DFT results

When BiCd<sub>2</sub>AuS<sub>4</sub> (space group Cmmm) is calculated with HSE06 hybrid DFT, the calculated E<sub>g</sub> is 0.00 eV. We ran HSE06+D3 on Cd2SbAs (space group Pca21) and found that its calculated E<sub>g</sub> is 0.45 eV. When a MgBe<sub>8</sub>C<sub>3</sub>N<sub>2</sub>(0001) slab (space group P-3m1) is calculated with r2SCAN meta-GGA, the surface energy γ is 1.53 J/m2. When LiCo2O4 (space group C2/c) is calculated with r²SCAN+U, the formation energy from the elements is -1.40 eV atom⁻¹.